First-principles data

1. Sc2OsTl in P4/mmm: r²SCAN field gradient Vzz (Os) 20.8 ×10²¹ V/m², field gradient's asymmetry (Os) 0.00
2. ScAu2Zn2 in I4/mmm: r²SCAN field gradient Vzz (Au) -28.5 ×10²¹ V/m², field gradient's asymmetry (Au) 0.00
3. Mg8IrIn2 in Immm: r²SCAN field gradient Vzz (Ir) -12.3 ×10²¹ V/m², field gradient's asymmetry (Ir) 0.25, quadrupole coupling size (Ir) 244 MHz, highest NQR line (Ir) 123 MHz
4. RbAcHgSe3 in P21/m: r2SCAN+rVV10 field gradient Vzz (Hg) 14.9 ×10²¹ V/m², field gradient's asymmetry (Hg) 0.27
5. RhPdAuSn in Pmmm: r²SCAN field gradient Vzz (Au) -17.2 ×10²¹ V/m², field gradient's asymmetry (Au) 0.34, quadrupole coupling size (Au) 227 MHz, highest NQR line (Au) 116 MHz
6. SrMg2Au2 in P4/mmm: r²SCAN field gradient Vzz (Au) -16.5 ×10²¹ V/m², field gradient's asymmetry (Au) 0.00, quadrupole coupling size (Au) 218 MHz, highest NQR line (Au) 109 MHz
7. Pd3Au2Bi in P-3m1: r²SCAN field gradient Vzz (Au) -0.71 ×10²¹ V/m², field gradient's asymmetry (Au) 0.00, quadrupole coupling size (Au) 9.37 MHz, highest NQR line (Au) 4.69 MHz
8. AuTi4N3 in P63/mmc: r²SCAN field gradient Vzz (Au) -33.5 ×10²¹ V/m², field gradient's asymmetry (Au) 0.00, quadrupole coupling size (Au) 443 MHz, highest NQR line (Au) 221 MHz
9. W3RuIr2 in P4/mmm: r²SCAN field gradient Vzz (Ru) -0.25 ×10²¹ V/m², quadrupole coupling size (Ru) 2.82 MHz, highest NQR line (Ru) 0.845 MHz, field gradient Vzz (Ir) -3.11 ×10²¹ V/m², field gradient's asymmetry (Ir) 0.00
10. NbAuGa2 in P4/mmm: r²SCAN field gradient Vzz (Au) 25.6 ×10²¹ V/m², field gradient's asymmetry (Au) 0.00
11. Sr2PtAu in P4/mmm: r²SCAN field gradient Vzz (Au) 2.81 ×10²¹ V/m², field gradient's asymmetry (Au) 0.00, quadrupole coupling size (Au) 37.2 MHz, highest NQR line (Au) 18.6 MHz
12. ScRhCuAu in Pmmm: r²SCAN field gradient Vzz (Au) 18.6 ×10²¹ V/m², field gradient's asymmetry (Au) 0.28
13. PtAu7Zn4 in P-1: r²SCAN field gradient Vzz (Pt) 9.39 ×10²¹ V/m², field gradient's asymmetry (Pt) 0.74
14. HgGe2Br4 in Cm: r2SCAN+rVV10 field gradient Vzz (Hg) -8.73 ×10²¹ V/m², field gradient's asymmetry (Hg) 0.80, quadrupole coupling size (Hg) 81.7 MHz, highest NQR line (Hg) 45.0 MHz
15. Cs2HgPuBr6 in Pmmn: r2SCAN+U field gradient Vzz (Hg) 3.07 ×10²¹ V/m², field gradient's asymmetry (Hg) 0.59
16. Ca8Pd2Au in Cm: r²SCAN field gradient Vzz (Au) -7.20 ×10²¹ V/m², field gradient's asymmetry (Au) 0.56